{"formula": "Chevrel-phase Mo3S4", "case": "Cl-on-S substitution (3-fold site), 1 of 16 replaced", "xc": "HSE", "remark": "doubtful: it includes the strain energy of another functional's geometry", "energy of substitution [eV]": -0.44}
{"formula": "Al7MgBa2", "sg": "No. 115", "case": "Ag-on-Mg substitution, 1 of 4 replaced", "xc": "HSE", "energy of substitution [eV]": -0.06}
{"formula": "BiBa2", "sg": "No. 139", "case": "Pb-on-Bi substitution, 1 of 10 replaced", "xc": "HSE", "energy of substitution [eV]": 0.88}
{"formula": "orthorhombic ZnSiN2", "sg": "Pna21", "case": "Nb substituting for Si, 1 in 8", "xc": "r2SCAN+rVV10", "energy of substitution [eV]": 2.85}
{"formula": "MoSnO4", "sg": "No. 109", "case": "Ta-on-Mo substitution, 1 of 4 replaced", "xc": "GGA-PBEsol", "remark": "not the ground state", "energy of substitution [eV]": -2.83}
{"formula": "SrSnO3", "sg": "Imma", "case": "Ge substituting for Sn, 1 in 6", "xc": "r2SCAN+rVV10", "remark": "doubtful: it includes the strain energy of another functional's geometry", "energy of substitution [eV]": 0.42}
{"formula": "Ni2CoMoSi5", "sg": "No. 119", "case": "Ti-on-Mo substitution, 1 of 5 replaced", "xc": "AM05", "remark": "doubtful: it includes the strain energy of another functional's geometry", "energy of substitution [eV]": -1.69}
{"formula": "Be4SeTe3", "sg": "P-4m2", "case": "Bi substituting for Te (site 1 of 2), 1 in 24", "xc": "LDA", "remark": "doubtful: it includes the strain energy of another functional's geometry", "energy of substitution [eV]": 2.35}
{"formula": "D019 Ir3Mo", "case": "Cr-on-Mo substitution, 1 of 6 replaced", "xc": "r²SCAN", "energy of substitution [eV]": 0.92}
{"formula": "MoNbTaP3", "sg": "No. 156", "case": "W-on-Ta substitution, 1 of 4 replaced", "xc": "LDA", "remark": "doubtful: it includes the strain energy of another functional's geometry", "energy of substitution [eV]": 0.86}
{"formula": "Ti2NbHfO8", "sg": "No. 25", "case": "F-on-O substitution (site 8 of 8), 1 of 16 replaced", "xc": "r2SCAN+D3(BJ)", "energy of substitution [eV]": 0.08}
{"formula": "Nb2HfB4", "sg": "No. 71", "case": "Ga-on-B substitution (9-fold site), 1 of 20 replaced", "xc": "HSE", "energy of substitution [eV]": 2.58}
{"formula": "Zn7S4Se3", "sg": "No. 160", "case": "As-on-Se substitution (site 1 of 3), 1 of 9 replaced", "xc": "optB88-vdW", "remark": "doubtful: it includes the strain energy of another functional's geometry", "energy of substitution [eV]": 1.93}
{"formula": "BaSb2B2O7", "sg": "R32", "case": "Hg substituting for B, 1 in 6", "xc": "MACE-MPA-0 (machine-learned potential)", "energy of substitution [eV]": 6.07}
{"formula": "GaY3O", "sg": "No. 63", "case": "Cd-on-Ga substitution, 1 of 6 replaced", "xc": "r²SCAN", "energy of substitution [eV]": 0.87}
{"formula": "ordered Al0.75Ga0.25Sb0.75As0.25", "sg": "No. 160", "case": "Sn-on-Ga substitution, 1 of 4 replaced", "xc": "GGA-PBEsol", "energy of substitution [eV]": 0.86}